{"compound": "Mo4N3", "space_group": "Imm2, No. 44", "method": "r2SCAN", "ρλ figure of merit along the worst transport axis [×10⁻¹⁶ Ω m²]": 22.0}
{"compound": "Al4CuGa", "space_group": "I41/amd, No. 141", "method": "r2SCAN", "ρλ figure of merit along the worst transport axis [×10⁻¹⁶ Ω m²]": 16.1}
{"compound": "CuZnZr4", "space_group": "P4/mcc, No. 124", "method": "r2SCAN", "ρλ figure of merit along the worst transport axis [×10⁻¹⁶ Ω m²]": 19.8}
{"compound": "Cu6In6Sc", "space_group": "Immm, No. 71", "method": "r2SCAN", "ρλ figure of merit along the worst transport axis [×10⁻¹⁶ Ω m²]": 18.5}
{"compound": "AuZn5Zr6", "space_group": "Immm, No. 71", "method": "r2SCAN", "ρλ figure of merit along the worst transport axis [×10⁻¹⁶ Ω m²]": 28.5}
{"compound": "Ge2Pt2Sr", "space_group": "P4/nmm, No. 129", "method": "r2SCAN", "ρλ figure of merit along the worst transport axis [×10⁻¹⁶ Ω m²]": 50.5}
{"compound": "Ir3PtV2", "space_group": "Cmmm, No. 65", "method": "r2SCAN", "ρλ figure of merit along the worst transport axis [×10⁻¹⁶ Ω m²]": 13.0, "degree of transport spin polarisation [%]": 18}
{"compound": "Y3Ni4In4", "space_group": "Immm", "method": "r2SCAN", "ρλ figure of merit along the worst transport axis [×10⁻¹⁶ Ω m²]": 25.1}
{"compound": "MgIn5", "space_group": "Cmmm", "method": "r2SCAN", "ρλ figure of merit along the worst transport axis [×10⁻¹⁶ Ω m²]": 11.1}
{"compound": "Ca2Pd3As5", "space_group": "Ibam", "method": "r2SCAN", "ρλ figure of merit along the worst transport axis [×10⁻¹⁶ Ω m²]": 46.4}
{"compound": "IrPt2Te6", "space_group": "P-31m, No. 162", "method": "r²SCAN+rVV10", "ρλ figure of merit along the worst transport axis [×10⁻¹⁶ Ω m²]": 46.4}
{"compound": "Ag2S6ScZr2", "space_group": "P-31m, No. 162", "method": "r2SCAN", "ρλ figure of merit along the worst transport axis [×10⁻¹⁶ Ω m²]": 54.6}
{"compound": "Nb3Si4Ti2", "space_group": "P21/c, No. 14", "method": "r2SCAN", "ρλ figure of merit along the worst transport axis [×10⁻¹⁶ Ω m²]": 25.9}
{"compound": "In2TiTa2S6", "space_group": "C2/m", "method": "r2SCAN", "ρλ figure of merit along the worst transport axis [×10⁻¹⁶ Ω m²]": 61.0}
{"compound": "Pt8SbY2", "space_group": "Amm2, No. 38", "method": "r2SCAN", "ρλ figure of merit along the worst transport axis [×10⁻¹⁶ Ω m²]": 35.1}
{"compound": "Ca2InSbN", "space_group": "P4/mmm", "method": "r2SCAN", "ρλ figure of merit along the worst transport axis [×10⁻¹⁶ Ω m²]": 52.4}